r²SCAN run on SrHf2N3 (space group Immm) finished: minimum principal-axis plasma energy ħω_p,min = 4.66 eV, second-highest principal plasma energy divided by the highest = 1, integrated solar absorptance A_sol of an optically flat surface = 48 %, visible light transmission (VLT) at 10 nm film thickness = 91 %, negative of the ratio of the real to the imaginary part of the permittivity at 633 nm = 0.03, power reflection coefficient at 633 nm = 20 %
r²SCAN run on monoclinic Li1 Mg2 P1 Sb1 (space group No. 8) finished: minimum principal-axis plasma energy ħω_p,min = 0.13 eV, second-highest principal plasma energy divided by the highest = 0.47, integrated solar absorptance A_sol of an optically flat surface = 63 %, negative of the ratio of the real to the imaginary part of the permittivity at 1064 nm = 1.08, power reflection coefficient at 1064 nm = 39 %, reflectance contrast between polarisations at 1064 nm = 82 points
r²SCAN run on cubic Mg1 N4 Ti3 (space group No. 221) finished: minimum principal-axis plasma energy ħω_p,min = 5.62 eV, second-highest principal plasma energy divided by the highest = 1, integrated solar absorptance A_sol of an optically flat surface = 48 %, visible light transmission (VLT) at 200 nm film thickness = 4 %, negative of the ratio of the real to the imaginary part of the permittivity at 555 nm = 0.00, power reflection coefficient at 555 nm = 19 %
r²SCAN run on BiGa2O4 (space group I41/amd) finished: minimum principal-axis plasma energy ħω_p,min = 0.24 eV, second-highest principal plasma energy divided by the highest = 1, integrated solar absorptance A_sol of an optically flat surface = 55 %, visible light transmission (VLT) at 10 nm film thickness = 96 %, negative of the ratio of the real to the imaginary part of the permittivity at 633 nm = 0.00, power reflection coefficient at 633 nm = 47 %
r²SCAN run on monoclinic Nb1 S4 Te1 (space group No. 14) finished: minimum principal-axis plasma energy ħω_p,min = 0.21 eV, second-highest principal plasma energy divided by the highest = 0.70, integrated solar absorptance A_sol of an optically flat surface = 59 %, visible light transmission (VLT) at 10 nm film thickness = 72 %, negative of the ratio of the real to the imaginary part of the permittivity at 633 nm = 0.00, power reflection coefficient at 633 nm = 39 %
r²SCAN run on rhombohedral Ca6 N14 Ta5 Ti3 (space group No. 166) finished: minimum principal-axis plasma energy ħω_p,min = 1.32 eV, second-highest principal plasma energy divided by the highest = 1, integrated solar absorptance A_sol of an optically flat surface = 50 %, visible light transmission (VLT) at 200 nm film thickness = 3 %, negative of the ratio of the real to the imaginary part of the permittivity at 555 nm = 0.00, power reflection coefficient at 555 nm = 22 %
r2SCAN+rVV10 run on Na7SBr2 (space group P4/mmm) finished: minimum principal-axis plasma energy ħω_p,min = 1.37 eV, second-highest principal plasma energy divided by the highest = 1, integrated solar absorptance A_sol of an optically flat surface = 43 %, visible light transmission (VLT) at 10 nm film thickness = 91 %, negative of the ratio of the real to the imaginary part of the permittivity at 633 nm = 1.12, power reflection coefficient at 633 nm = 71 %
r²SCAN run on rhombohedral N9 S5 Y14 (space group No. 166) finished: minimum principal-axis plasma energy ħω_p,min = 1.45 eV, second-highest principal plasma energy divided by the highest = 1, integrated solar absorptance A_sol of an optically flat surface = 57 %, visible light transmission (VLT) at 200 nm film thickness = 6 %, negative of the ratio of the real to the imaginary part of the permittivity at 555 nm = 0.00, power reflection coefficient at 555 nm = 10 %
r²SCAN run on orthorhombic perovskite LaMnO3 finished: minimum principal-axis plasma energy ħω_p,min = 2.81 eV, second-highest principal plasma energy divided by the highest = 1, integrated solar absorptance A_sol of an optically flat surface = 73 %, visible light transmission (VLT) at 10 nm film thickness = 94 %, negative of the ratio of the real to the imaginary part of the permittivity at 633 nm = 0.00, power reflection coefficient at 633 nm = 6 %
r²SCAN run on tetragonal Cu1 O1 Pb1 Te1 (space group No. 129) finished: minimum principal-axis plasma energy ħω_p,min = 1.74 eV, second-highest principal plasma energy divided by the highest = 1, integrated solar absorptance A_sol of an optically flat surface = 64 %, visible light transmission (VLT) at 200 nm film thickness = 16 %, negative of the ratio of the real to the imaginary part of the permittivity at 555 nm = 0.00, power reflection coefficient at 555 nm = 10 %